Compound & System & Method & Remark & Result \\
\hline
HBr on TiN(111) capped by 1 ML F in the N lattice sites of the next layer & coverage 1.08 per nm², intact & r2SCAN+rVV10 & an idealized termination & deformation energy of the surface 0.00 eV; adsorbate contribution to the deformation energy 0.00 eV; adsorbate-slab interaction energy, excluding deformation energies -0.16 eV; change in nonlocal dispersion energy on adsorption -0.11 eV; change in zero-point vibrational energy on adsorption 0.02 eV; highest-frequency harmonic mode of the adsorbate 2608 1/cm \\
O₃ on clean β-Si₃N₄(101̄0) & coverage 0.76 per nm², intact & r2SCAN+rVV10 & a bond of the surface opens & deformation energy of the surface 1.88 eV; adsorbate contribution to the deformation energy 1.62 eV; adsorbate-slab interaction energy, excluding deformation energies -10.14 eV; change in nonlocal dispersion energy on adsorption -0.13 eV; change in zero-point vibrational energy on adsorption 0.07 eV; highest-frequency harmonic mode of the adsorbate 894 1/cm \\
W(CO)6 adsorbed on Si(110), with one H on each top Si atom & coverage 0.80 per nm², intact & r2SCAN+rVV10 & - & deformation energy of the surface 0.00 eV; adsorbate contribution to the deformation energy 0.00 eV; adsorbate-slab interaction energy, excluding deformation energies -0.34 eV; change in nonlocal dispersion energy on adsorption -0.27 eV \\
Si₂H₆ on an initially clean (110) surface of In₀.₅Ga₀.₅As & coverage 0.69 per nm², intact & r2SCAN+rVV10 & the alloy is an ordered stand-in & deformation energy of the surface 0.02 eV; adsorbate contribution to the deformation energy 0.06 eV; adsorbate-slab interaction energy, excluding deformation energies -0.68 eV; change in nonlocal dispersion energy on adsorption -0.28 eV \\
B2H6 adsorbed on aminated monoclinic HfO2(001), with 3.8 bridging NH2 and 3.8 bridging OH per nm² & coverage 0.95 per nm², intact & r2SCAN+rVV10 & the surface is metastable, as it has a lower form & deformation energy of the surface 0.02 eV; adsorbate contribution to the deformation energy 0.01 eV; adsorbate-slab interaction energy, excluding deformation energies -0.44 eV; change in nonlocal dispersion energy on adsorption -0.22 eV \\
B₂H₆ adsorbed on α-cristobalite SiO₂(101) with 4.9 F per nm² & coverage 0.61 per nm², intact & r2SCAN+rVV10 & - & deformation energy of the surface 0.00 eV; adsorbate contribution to the deformation energy 0.00 eV; adsorbate-slab interaction energy, excluding deformation energies -0.25 eV; change in nonlocal dispersion energy on adsorption -0.15 eV \\
CoCp2 adsorbed on bare Ni(111) & coverage 1.20 per nm², intact & r2SCAN+rVV10 & partly dissociated, with a bond stretched by over 18% & deformation energy of the surface 0.27 eV; adsorbate contribution to the deformation energy 4.20 eV; adsorbate-slab interaction energy, excluding deformation energies -6.69 eV; change in nonlocal dispersion energy on adsorption -1.02 eV \\
CH₄ on hydroxylated SrO-terminated tetragonal SrTiO₃(001) with 3.3 μ2-OH (Sr–OH–Sr) and 3.3 lattice OH per nm² & coverage 0.83 per nm², intact & r2SCAN+rVV10 & the real surface's reconstruction is left out; the surface is metastable, as it has a lower form & deformation energy of the surface 0.01 eV; adsorbate contribution to the deformation energy 0.00 eV; adsorbate-slab interaction energy, excluding deformation energies -0.26 eV; change in nonlocal dispersion energy on adsorption -0.13 eV; change in zero-point vibrational energy on adsorption 0.04 eV; highest-frequency harmonic mode of the adsorbate 3126 1/cm \\
O3 adsorbed on Ge(111), with one H on each top Ge atom & coverage 0.80 per nm², intact & r2SCAN+rVV10 & at best metastable, as a reacted form is lower in r2SCAN+rVV10 & deformation energy of the surface 0.86 eV; adsorbate contribution to the deformation energy 0.93 eV; adsorbate-slab interaction energy, excluding deformation energies -2.59 eV; change in nonlocal dispersion energy on adsorption -0.17 eV; change in zero-point vibrational energy on adsorption 0.01 eV; highest-frequency harmonic mode of the adsorbate 1264 1/cm \\
HfCp(NMe2)3 adsorbed on bare GaAs(110) & coverage 0.74 per nm², intact & r2SCAN+rVV10 & - & deformation energy of the surface 0.42 eV; adsorbate contribution to the deformation energy 0.97 eV; adsorbate-slab interaction energy, excluding deformation energies -2.78 eV; change in nonlocal dispersion energy on adsorption -0.77 eV \\
W(NtBu)2(NMe2)2 adsorbed on bare MgO(100) & coverage 0.57 per nm², intact & r2SCAN+rVV10 & - & deformation energy of the surface 0.95 eV; adsorbate contribution to the deformation energy 2.09 eV; adsorbate-slab interaction energy, excluding deformation energies -4.81 eV; change in nonlocal dispersion energy on adsorption -1.00 eV \\
SiH2Cl2 adsorbed on bare TiC(100) & coverage 0.82 per nm², intact & r2SCAN+rVV10 & at best metastable, as a reacted form is lower in r2SCAN+rVV10 & deformation energy of the surface 0.20 eV; adsorbate contribution to the deformation energy 2.54 eV; adsorbate-slab interaction energy, excluding deformation energies -4.21 eV; change in nonlocal dispersion energy on adsorption -0.44 eV; change in zero-point vibrational energy on adsorption 0.03 eV; highest-frequency harmonic mode of the adsorbate 1727 1/cm \\